Within RPBE+D4, volume diffusion of carbon in iridium (remark: the same calculation in r2SCAN missed its lab check) is found to have an energy of substitutional C relative to the lowest-energy C configuration there of 1.45 eV and an excess energy of C on an interstitial site over the most favorable C configuration there of 0.00 eV. Within RPBE, C diffusion along the Σ7 (111) twist grain boundary in fcc Cu (remark: the same calculation in r2SCAN missed its lab check) is found to have an energy of substitutional C relative to the lowest-energy C configuration there of 0.82 eV and an excess energy of C on an interstitial site over the most favorable C configuration there of 0.00 eV.